Calculations on Rh₅InGa₄ in #123 with r2SCAN yield a shear modulus of 81.2 GPa, a Young's modulus (Y) of 214 GPa, a Poisson's ratio of 0.32, a ρ_calc of 10.7 g/cm3, a bulk modulus (K) of 198 GPa and a universal anisotropy index A^U of 0.10.
With r2SCAN, we obtain for PdAg₂Au₈ in #12 a reflectivity for light of wavelength 450 nm of 49 %, a reflectivity for light of wavelength 550 nm of 58 %, a reflectivity for light of wavelength 633 nm of 67 % and a reflectivity for light of wavelength 650 nm of 69 %.